Computed values

the F-for-O substitution in amorphous In-Zn oxide with 1 In to every 1 Zn (O site with d(O–Zn) = 1.96 Å and d(O–In) = 2.02, 2.14 Å in the defect-free cell) was studied in r2SCAN (remark: a learned potential made the glass; not checked against measurements; one site in one model), where its Fermi level, counted upwards from the conduction band minimum, at which the ion takes two electrons and parts into a neutral O vacancy and a distant ion (charge +1) equals 0.85 eV.